rhombohedral Tl2CaSe2 (space group R-3m, No. 166), Na substitutional on Ca (Na_Ca) by a hydrogen-like model (on r²SCAN+rVV10's band mass) (remark: a hydrogen-like estimate) => defect's acceptor level, above the valence-band top 0.02 eV, defect's deepest level, from the nearer band edge 0.02 eV